First-principles data

crystal; case; method; remark; ¹¹⁵In NQCC (C_Q) [MHz]
InGaZnO4 quenched into the amorphous state at 270 K ps⁻¹; "In atom (bonded to 5 O; to 4 O without the defect; 2.79 Å from the defect) at interstitial H (charge -1; as a hydroxyl; nearest metals Ga at 2.5 Å, Zn at 2.6 Å, Ga at 2.6 Å, In at 2.8 Å and Ga at 3.0 Å)"; LAK on r2SCAN geometries; "such values missed their lab check, which had only other elements; a learned potential made the glass; metals trap two of the electrons, and in HSE06 such forms are almost never as stable as charge +1; includes a lasting rearrangement of the glass"; 304
amorphous 10:1:1 indium-gallium-zinc oxide; In atom (bonded to 5 O at 2.11 to 2.21 Å), defect-free, quenched sample 4; r2SCAN with semicore states; "such values missed their lab check, which had only other elements; a learned potential made the glass; the sign means little, as η is near 1"; 270